Calculated properties

clean TiN(100) surface, surface Ti atom (bonded to 5 N, and to C of the adsorbate; 0.1 Å above the adsorbate-free surface's top heavy atom) beside intact adsorbed Mo(CO)6, surface coverage 0.86 nm⁻² by r2SCAN ΔSCF on r2SCAN+rVV10 geometries (remark: its lab check passed, but had no case like this) => EB(Ti 2p3/2) − EB(substrate Ti 2p3/2) -0.04 eV, Ti 2p3/2 XPS shift due to initial-state effects, measured from the substrate's own peak -0.06 eV, final-state component of the Ti 2p3/2 CLS (referenced to the substrate line) 0.02 eV
bare (001) surface of C54-TiSi2, surface Ti atom (bonded to 7 Si, and to Cl of the adsorbate; 0.1 Å above the adsorbate-free surface's top heavy atom) beside reacted AlCl3 (inserted into a surface bond), surface coverage 0.64 nm⁻² by PBEsol ΔSCF on r2SCAN+rVV10 geometries (remark: its lab check passed, but had no case like this; the thin slab distorts; the surface is metastable, as it has a lower form; other products may be lower) => EB(Ti 2p3/2) − EB(substrate Ti 2p3/2) 0.61 eV